crystal  case  method  remark  result
reaction of the HF2⁻ anion with SiHF2–GeH3 (model compound for SiGe) that cleaves the Si–Ge linkage in water  1 M etchant, 3 more waters treated explicitly, associative channel  PBE0-D3(BJ)/SMD//B3LYP-D4  this method missed its lab check; in ωB97M-V/SMD it lies below a neighboring minimum, so is no barrier from that side  ΔG‡(TS1) vs. separated reactants (Si–F formation, 25 °C) 27.7 kJ mol⁻¹; ΔG‡ of TS4 (H transfer) measured from the separated reactants at 25 °C -1.4 kJ mol⁻¹
aqueous cleavage of the Si-O bond of SiH3-OSiH3 (a cluster model of hydrogen silsesquioxane) by acid hydrolysis with H3O⁺  1 M etchant, 3 more waters treated explicitly, associative channel  LC-ωPBE-D3(BJ)/SMD//B3LYP-D4  this method missed its lab check; no saddle was found, so a constrained structure stands in for it; in ωB97M-V/SMD it lies below a neighboring minimum, so is no barrier from that side; probably too high, as the hydronium must stay beside the bond  ΔG‡(TS1) vs. separated reactants (Si–O formation, 25 °C) 71.3 kJ mol⁻¹
aqueous cleavage of the Sn-O bond of Sn(CH3)(OH)2-OSn(OH)2CH3 (a cluster model of a tin-oxo resist) by H2PO4⁻  with 3 extra explicit water molecules and 1 M etchant, route where the new group first attaches to the metal  LC-ωPBE-D3(BJ)/SMD//B3LYP-D4  this method missed its lab check; the vibrations don't confirm a saddle; includes the metal's uptake of water; the metal may hold too few waters; forms with a further bridge, which can be much lower, were left out  ΔG‡(TS1) vs. separated reactants (Sn–O formation, 25 °C) -7.4 kJ mol⁻¹
the aqueous cleavage of the Si-Cl bond of SiH3-Cl by acid hydrolysis with H3O⁺  3 further explicit waters, etchant at 1 mol/L, associative path  LC-ωPBE-D3(BJ)/SMD//B3LYP-D4  this method missed its lab check; no saddle was found, so a constrained structure stands in for it; probably too high, as the hydronium must stay beside the bond  ΔG‡(TS1) vs. separated reactants (Si–O formation, 25 °C) 53.1 kJ mol⁻¹
the aqueous oxidation of the Si-Si bond of SiHF-Si on an edge of a ten-atom cage cut from silicon and capped with H, as on a (100) face (a cluster model of silicon) by peracetic acid  3 further explicit waters, etchant at 1 mol/L, multistep oxidation  ωB97M-V/SMD//B3LYP-D4  this method missed its lab check; in ωB97M-V/SMD it lies below a neighboring minimum, so is no barrier from that side  G_rel of the Si–O bond-forming, H-transfer transition state TS1 (25 °C, zero at separated reactants) 29.0 kJ mol⁻¹
aqueous reaction between the HF2⁻ anion and SiH3-Br that breaks the Si–Br bond  1 M etchant, 3 more waters treated explicitly, associative channel  LC-ωPBE-D3(BJ)/SMD//B3LYP-D4  this method missed its lab check; no saddle was found, so a constrained structure stands in for it; in ωB97M-V/SMD it lies below a neighboring minimum, so is no barrier from that side  ΔG‡(TS1) vs. separated reactants (Si–F formation, 25 °C) 26.1 kJ mol⁻¹
reaction of the OH⁻ anion with Si(OSiH3)2F–OSiH3 (model compound for SiO2) that cleaves the Si–O linkage in water  1 M etchant, 3 more waters treated explicitly, associative channel  LC-ωPBE-D3(BJ)/SMD//B3LYP-D4  this method missed its lab check; no saddle was found, so a constrained structure stands in for it  ΔG‡(TS1) vs. separated reactants (Si–O formation, 25 °C) 46.0 kJ mol⁻¹
the aqueous cleavage of the Ge-H bond of Ge(SiH3)2F-H (a cluster model of SiGe) by OH⁻  3 further explicit waters, etchant at 1 mol/L, associative path  ωB97M-V/SMD//B3LYP-D4  this method missed its lab check; in ωB97M-V/SMD it lies below a neighboring minimum, so is no barrier from that side  Gibbs energy change at 25 °C on going from the separated reactants to transition state 1 (Ge-O formation accompanied by 2 H transfers) 30.2 kJ mol⁻¹
splitting of the silicon model compound SiH2F-SiH3 at the Si-Si bond by the OH⁻ anion in water  1 M etchant, 3 more waters treated explicitly, associative channel  ωB97M-V/C-PCM//B3LYP-D4  this method missed its lab check; no saddle was found, so a constrained structure stands in for it; in ωB97M-V/SMD it lies below a neighboring minimum, so is no barrier from that side  G_rel of the Si–O bond-forming, H-transfer transition state TS1 (25 °C, zero at separated reactants) 35.9 kJ mol⁻¹
the aqueous cleavage of the Si-Br bond of Si(SiH3)3-Br (a cluster model of silicon after a halogen's etch) by water (helped by H3PO4)  3 further explicit waters, etchant at 1 mol/L, associative path  ωB97M-V/SMD//B3LYP-D4  this method missed its lab check; no saddle was found, so a constrained structure stands in for it  ΔG‡(TS1) vs. separated reactants (Si–O formation, 25 °C) 37.8 kJ mol⁻¹
hydrolysis of the Si–F bond of SiH3-F in water  associative reaction in pure water with 3 more waters included explicitly  PBE0-D3(BJ)/SMD//B3LYP-D4  this method missed its lab check; no saddle was found, so a constrained structure stands in for it; in ωB97M-V/SMD it lies below a neighboring minimum, so is no barrier from that side  ΔG‡(TS1) vs. separated reactants (Si–O formation, 25 °C) 19.4 kJ mol⁻¹
oxidation by aqueous H2O2 of the Si–H bond in SiGe modeled as a Si(GeH3)(OH)2–H cluster  extra explicit H2O: 3, etchant: 1 mol/L, reaction type: multistep oxidation  PBE0-D3(BJ)/SMD//B3LYP-D4  this method missed its lab check; in ωB97M-V/SMD it lies below a neighboring minimum, so is no barrier from that side  G_rel of the Si–O bond-forming, H-transfer transition state TS1 (25 °C, zero at separated reactants) 64.2 kJ mol⁻¹
solution-phase oxidation by HO2⁻ of the Ge–Si linkage in GeH(SiH3)F–SiH3 (a cluster mimicking SiGe, with water as solvent)  extra explicit H2O: 3, etchant: 1 mol/L, reaction type: multistep oxidation  PBE0-D3(BJ)/SMD//B3LYP-D4  this method missed its lab check; no saddle was found, so a constrained structure stands in for it  ΔG‡(TS1) vs. separated reactants (Ge–O formation, 25 °C) 26.3 kJ mol⁻¹
aqueous cleavage of the Sb-O bond of Sb(OH)2-OSb(OH)2 (a cluster model of the native oxide of a III-V compound of Sb) by HF with H3O⁺  3 extra explicit H2O, [preassociated etchant] = 1 M, associative mechanism  ωB97M-V/C-PCM//B3LYP-D4  this method missed its lab check; no saddle was found, so a constrained structure stands in for it  G_rel of the Sb–F bond-forming, H-transfer transition state TS1 (25 °C, zero at separated reactants) 47.7 kJ mol⁻¹; ΔG‡ for Sb-O bond cleavage via TS3 measured from the separated reactants at 25 °C 12.8 kJ mol⁻¹
hydrolytic cleavage of the silicon–oxygen bond of the SiO2 model compound Si(OSiH3)3-OH by H2O in an aqueous medium  associative reaction in pure water with 3 more waters included explicitly  ωB97M-V/C-PCM//B3LYP-D4  this method missed its lab check; in ωB97M-V/SMD it lies below a neighboring minimum, so is no barrier from that side  ΔG‡(TS1) vs. separated reactants (Si–O formation, 25 °C) 57.0 kJ mol⁻¹; relative free energy of the second transition structure (H transfer) at 25 °C, with the sum of the isolated reactants set to zero 83.6 kJ mol⁻¹; free energy of the H-transfer transition state TS3 relative to the isolated reactants at 25 °C 81.3 kJ mol⁻¹; ΔG(isolated reactants → Si–O cleavage TS4) at 25 °C 51.7 kJ mol⁻¹
H2O2-induced oxidation in water of the Si–Ge linkage in a SiH2(OH)–Ge(SiH3)3 cluster representing SiGe  extra explicit H2O: 3, etchant: 1 mol/L, reaction type: multistep oxidation  ωB97M-V/SMD//B3LYP-D4  this method missed its lab check; in ωB97M-V/SMD it lies below a neighboring minimum, so is no barrier from that side  G_rel of the Si–O bond-forming, H-transfer transition state TS1 (25 °C, zero at separated reactants) 70.1 kJ mol⁻¹; Gibbs free energy of TS2 (2 H transfers) relative to the separated reactants at 25 °C 69.9 kJ mol⁻¹